When an Y dopant on a Si site in β-trisilicon tetranitride (charge -2, spin 1/2, about Cs symmetry, nucleus: N with 2 Si at 1.62 to 1.65 Å and 1 Y at 2.11 Å, 2.11 Å from the atom with the most spin, mean of 2 alike) is calculated with r2SCAN on HSE06 geometries (remark: this charge is never the stable one; the sign means little, as η is near 1), the e²Qq/h (¹⁴N) is -1.59 MHz.